Computed values

Crystal; Space group; System; Functional; Remark; Calculated energy gap [eV]
AgPN2; I-42d; -; HSE06@PBE; -; 3.50
KO₃Br; R3m, no. 160; +3.6% biaxial (0001) strain at constant perpendicular cell length; HSE06@PBE; doubtful: the step to a band edge, which was taken from another method's bands, may not hold here; 5.52